Computed values

| compound | space group | theory | longest center-to-vertex distance in the Al coordination polyhedron [Å] |
|---|---|---|---|
| ScGaAl2N4 | Cmmm | r2SCAN | 2.115 |